Computed values

CuBi2SbO6 (space group P2_1/c), missing antimony atom | r2SCAN with HSE06 band edges (remark: further charges may be stable) | unpaired electrons (charge -2) 1 | unpaired electrons (charge -3) 2 | unpaired electrons (charge -4) 1 | unpaired electrons (charge -5) 0.00
Cd2HgSe3 (space group Cc), hydrogen at an interstitial site | r2SCAN+rVV10 with HSE06 band edges | transition level above valence band (+1/0) 0.93 eV | transition level below conduction band (+1/0) 0.01 eV